When LaAlGe (P4/nmm) is calculated with WC, the average DOS within approximately ±0.2 eV of the Fermi level is 0.663 states/eV per atom. We ran PET-MAD-S 1.6+D3(BJ) (machine-learned potential) on wurtzite indium phosphide (P6₃mc) and found that its κl,avg (300 K) is 65.93 W/m-K, its in-plane (⊥ c) lattice thermal conductivity at 300 K is 66.44 W/m-K, its lattice thermal conductivity κL along c at 300 K is 64.92 W/m-K and its orientation-averaged phonon thermal conductivity at 300 K for isotopically pure material is 66.43 W/m-K. As measured, InP (cubic, F-43m) has a thermal conductivity of 68 W/(m K) (300 K). As measured, InP (phase not stated) has a thermal conductivity of 0.68 W/(cm K) (polycrystal, 298 K, n-type, n = 6.3e16 cm-3 at 77 K). As measured, InP (zincblende, F-43m) has a thermal conductivity of 0.7 W/(cm K) (300 K).